Calculated properties

| Crystal | Symmetry | Theory | Result |
|---|---|---|---|
| GeAs2 | Pnnm | r2SCAN meta-GGA | bulk modulus B0 63 GPa |
| triclinic GdGaAl₂₂Ge₆O₄₈ | No. 1 | HSE06 hybrid DFT | computed band-gap energy 5.49 eV |
| monoclinic BeZnSi₂P₄ | No. 7 | HSE06 hybrid DFT | E_form -0.41 eV/atom |
| tetragonal Li₂Ag₄Ca₃Mg₃F₁₈ | No. 123 | r²SCAN+rVV10 | E_form -3.16 eV/atom |